Calculated properties

We ran PBE on a two-dimensional (2D) nanosheet of MoWTe4 and found that its lowest Γ-point phonon frequency excluding acoustic modes (imaginary reported as negative) is 71.48 1/cm. We ran PET-OMat-S (machine-learned potential) on orthorhombic SnInCu6 (#25) and found that its lowest Γ-point phonon frequency excluding acoustic modes (imaginary reported as negative) is -44.37 1/cm.